Calculated properties

| Crystal | Symmetry | System | Functional | Remark | E_vac − E_F [eV] |
|---|---|---|---|---|---|
| tetragonal ordered CuS₀.₅Te₀.₅ | P4mm | sheet, N = 2 layers | rev-vdW-DF2 | doubtful | 6.34 |
| TiGa | I41/amd | (001) surface, 4.8 Å film | r2SCAN | - | 4.01 |